compound	symmetry	theory	remark	m<sub>e</sub>* [m0]
tetragonal LaNbO<sub>4</sub>	P-4m2	mBJ	doubtful	0.95